DFT results

| Compound | Symmetry | Method | Remark | Result |
|---|---|---|---|---|
| Cu3Sn | P63/mmc | PET-OMAD-S (machine-learned potential) | without LO-TO splitting | highest Γ-point phonon frequency 215 cm-1 |
| Ni3S2 | R32, rhombohedral | DFT-PBEsol | - | electron-phonon resistivity at 300 K 16 μΩ·cm |